Within RPBE on r2SCAN geometries, V in solid solution in Ti<sub>5</sub>Si<sub>3</sub> (space group No. 193) (rich limits set by the pure elements or spontaneous vacancies, ignoring other compounds) (remark: the same calculation in r2SCAN missed its lab check) is found to have an equilibrium activation energy of diffusion by Ti vacancies, from its most stable site (Ti-rich) of 5.53 eV and an equilibrium activation energy of diffusion by Ti vacancies, from its most stable site (Si-rich) of 4.33 eV.

Bi in solid solution in TiB<sub>2</sub> (space group No. 191) (rich limits set by the pure elements or spontaneous vacancies, ignoring other compounds) was studied in PBEsol on r2SCAN geometries (remark: the same calculation in r2SCAN missed its lab check; may not be converged with the cell's size; this route is in doubt), where its equilibrium activation energy of diffusion by Ti vacancies, from its most stable site (Ti-rich) equals 10.87 eV and its equilibrium activation energy of diffusion by Ti vacancies, from its most stable site (B-rich) equals 7.13 eV.

Within RPBE on r2SCAN geometries, Sc in solid solution in RuTi (space group No. 221) (rich limits set by the pure elements or spontaneous vacancies, ignoring other compounds) (remark: the same calculation in r2SCAN missed its lab check; this route is in doubt) is found to have an equilibrium activation energy of diffusion by Ti vacancies, from its most stable site (Ru-rich) of 4.37 eV and an equilibrium activation energy of diffusion by Ti vacancies, from its most stable site (Ti-rich) of 5.85 eV.

Within PBEsol on r2SCAN geometries, Cd in solid solution in Ti<sub>2</sub>N (space group No. 136) (rich limits set by the pure elements or spontaneous vacancies, ignoring other compounds) (remark: the same calculation in r2SCAN missed its lab check; this route is in doubt) is found to have an equilibrium activation energy of diffusion by Ti vacancies, from its most stable site (Ti-rich) of 5.50 eV and an equilibrium activation energy of diffusion by Ti vacancies, from its most stable site (N-rich) of 3.29 eV.